First-principles data

tantalum trialuminide (TaAl3) in I4/mmm, D022 structure, in shear on (110) along [1-11], other stresses relaxed / r2SCAN (remark: past the first instability in r2SCAN) / lowest phonon frequency (over a small supercell's wavevectors without the translations, negative if imaginary, at 21% shear strain): -1.39 THz
rutile (titania), Pt-for-Ti substitution (Pt_Ti), charge -1, spin 1/2, about D2h symmetry, nucleus: O with 3 Ti at 1.95 Å, 4.55 Å from the atom with the most spin, mean of 2 alike / HSE06 / isotropic ¹⁷O hyperfine coupling a: -1.17 MHz / axial ¹⁷O hyperfine coupling b (A∥ = a + 2b): -1.10 MHz / quadrupole coupling eQVzz/h of ¹⁷O: 1.53 MHz / field-gradient asymmetry η: 0.57 / net spin on the atom (in its Voronoi cell): 0.006 electrons / net p spin on the atom (in its PAW sphere): -0.004 electrons
wurtzite GaN in P63mc, interstitial As, charge +3, no free-carrier scattering, averaged over directions / HSE06 (partly with r²SCAN force constants) + T-matrix and Boltzmann transport (remark: the same calculation in r2SCAN missed its lab check on dopants that give free carriers; the defect's scattering is probably a little low) / lattice thermal conductivity at 300 K (1e17 defects/cm³): 238 W/(m K) / lattice thermal conductivity at 300 K (1e18 defects/cm³): 229 W/(m K) / lattice thermal conductivity at 300 K (1e19 defects/cm³): 178 W/(m K) / lattice thermal conductivity at 300 K (1e20 defects/cm³): 84.9 W/(m K)
corundum (aluminium oxide), Ga-for-Al substitution adjacent to a C-for-O substitution (Ga_Al–C_O), charge +3, spin 1/2, about C1 symmetry, nucleus: O with 1 C at 1.40 Å and 3 Al at 1.90 to 2.21 Å, 1.4 Å from the atom with the most spin / HSE06 / net p spin on the atom (in its PAW sphere): 0.057 electrons
amorphous Ga-Zn mixed oxide with a molar Ga-to-Zn ratio of 1:5, O atom (bonded to 1 Ga and 3 Zn; 2.77 Å from the defect) at an O vacancy (charge 0; the missing O was bonded to 2 Ga and 1 Zn; nearest metals Ga at 1.5 Å, Ga at 1.5 Å, Zn at 2.1 Å, Zn at 3.0 Å and Zn at 3.4 Å) / HSE06 on r²SCAN geometries (remark: such values missed their lab check; a learned potential made the glass) / quadrupole coupling C_Q of ¹⁷O: 4.77 MHz
Ge4SeS3 in P-1, interstitial Cu (Cu_i), an ordered alloy / DD-RSH-CAM (remark: a lower state may be missing; less sure for a partly filled d or f shell; this method missed its lab check) / transition level above valence band (+1/-1): 1.20 eV / transition level below conduction band (+1/-1): 0.37 eV
amorphous InGaZnO4 with a surface OH density of 6.9 nm⁻², O atom (in C7H12NOZr; bonded to H and Zr) of the adsorbed product of the step O-Zr(C5H5)(NMe2)2* + H2O → O-Zr(C5H5)(NMe2)(OH)* + HNMe2 (earlier: ZrCp(NMe2)3 binds at O-H and loses NMe2 as HNMe2), coverage 0.86 per nm² / PBEsol ΔSCF on r²SCAN+rVV10 geometries (remark: its lab check passed, but had no case like this; one small patch, and a learned potential made the glass; the surface is metastable, as it has a lower form; the product may have lower forms) / core-level O 1s binding energy (from the vacuum level of the adsorbate-free surface, calibrated to one measured line): 535.71 eV / core-level O 1s binding-energy shift (relative to the substrate's own line): 1.07 eV
clean AlN(10-10), ordered monolayer of the phosphonic acid C11H23O3P (R-PO(OH)2 → RPO3H* + H*, R = undec-10-enyl, H* on a surface anion) / rev-vdW-DF2 (remark: not checked against measurements; a small difference, which magnifies errors; at one density or more, protons moved, so the layer isn't quite the equation's product; at one density or more, the molecules pull a cation off the surface, and may etch it) / reaction energy per added molecule (on going from 3.24 to 4.32 per nm², negative if favourable): -3.7 eV
β-Si3N4(0001) with 6.0 NH2 and 6.0 NH per nm², etch step (*N)SnF3 + HF(g) → *NH + SnF4(g) (HF breaking the last Sn-N back bond; once the site has reacted with 2 HF; Sn in place of the reacting Si atom; the site also has a dative bond to *NH; the site also has a dative bond to *NH2), 1.50 nm² cell / transition-state theory on HSE06-D3(BJ)//r²SCAN+rVV10 with a ωB97M-V cluster correction (remark: r2SCAN+rVV10 missed its lab check on barriers; the products lie above the transition state) / log10 of the rate constant of crossing the barrier in s⁻¹ (from the adsorbed state, 25 °C): -11.7 / log10 of the rate constant of crossing the barrier in s⁻¹ (from the adsorbed state, 250 °C): -1.2 / log10 of the rate constant of crossing the barrier in s⁻¹ (from the adsorbed state, 600 °C): 4.4
CaTiO3 in the perovskite structure with 1 Zn and 2 La substituting for Ti and Ca, respectively, per 8 f.u., lowest arrangement found, stress-free, space group P1 / DD-PBE0 on r²SCAN+rVV10 geometries (remark: not checked against measurements) / computed band gap: 3.34 eV
amorphous Si28B6P4O75 (BPSG, 3 B : 2 P : 14 Si), reaction P-O + HBr → P-Br + H-O of one molecule with one P-O bond, mean over 3 typical bonds / rev-vdW-DF2 on r²SCAN+rVV10 geometries (remark: the same calculation in r2SCAN+rVV10 missed its lab check on reaction energies; the glass is a bond-switching model; at some sites it includes a lasting rearrangement of the glass) / reaction energy (from the free gas and the empty glass, negative if favourable): 0.82 eV
elementary step HBr* → Br* + H* on the (111) surface of Al3Sc terminated by both Al and Sc, pre-covered with 8.6 Br per nm², 1.16 nm² cell / harmonic transition-state theory on RPBE//rev-vdW-DF2 (remark: the barrier may be too low, as DFT didn't follow the whole path) / log10 of the forward rate constant in s⁻¹ (200 °C): -0.2 / log10 of the forward rate constant in s⁻¹ (300 °C): 1.9 / log10 of the forward rate constant in s⁻¹ (400 °C): 3.4 / log10 of the backward rate constant in s⁻¹ (300 °C, per site at unit coverages): 6.1 / log10 of the reaction probability per collision from the gas (300 °C, if the layer doesn't block it): -13.2